DFT results

Compound & Space group & System & Functional & Atomic volume [Å³/atom] \\
\hline
AsBGa3N3 & P3m1 & - & MACE-MPA-0 (machine-learned potential) & 13 \\
CsI4Li2Rb & Imm2 & +2% biaxial strain in the (100) plane & GGA-PBEsol & 41 \\